Simulation summary

SrBaO4 in C2/m by DFT-PBEsol → lowest ω_opt(Γ) (< 0 if imaginary) 49.18 1/cm, orientationally averaged electronic relative permittivity εr,∞ 3.549, n_avg (long-wavelength limit, mean over directions) 1.884
AgAu4AlSn2 in Pmm2 by DFT-PBEsol → V/N 18.7 Å3/atom
CoPd4In in Cmmm by r²SCAN+rVV10 → V/N 15.0 Å3/atom
Ga5Al3TeSe7 in P3m1, -2.25% biaxial strain in the (0001) plane by SCAN → mh* (harmonic average over directions) 0.256 m₀
orthorhombic C10H6N4O4 in Fmmm, #69 by PET-MAD-S 1.6+D3(BJ) (machine-learned potential) → lowest ω_opt(Γ) (< 0 if imaginary) 90.38 1/cm
tetragonal CdPb3SSe3 in P4mm, #99, +1% (001) biaxial strain, out-of-plane dimension fixed by WC → ΔE vs. the undeformed cell 2.520 meV per atom, avg. in-plane stress (+ = tension) 1.446 GPa
CuAl3P2S2 in P-4m2, on the lattice of CuAl3P2Se2 by DFT-HSE06 → calculated smallest valence-to-conduction band gap at the same k-point 2.378 eV, Hill shear modulus 40.48 GPa, Hill Young's modulus EH 98.40 GPa, c11 128.2 GPa, c12 14.94 GPa, c13 36.53 GPa
SnSi2O6 in C222, +1.2% biaxial strain in the (001) plane by rigid-ion Morse (force field) → V/N 16.9 Å3/atom